Computed values

We ran r2SCAN+rVV10 on C5H14Cl2N2O3Pt [P-1] and found that its conduction-band effective mass is 17.00 m0.